DFT results

triclinic Ag2BeSnTe4 [P1] was studied in DFT (PBEsol), where its E_form equals -0.11 eV atom⁻¹.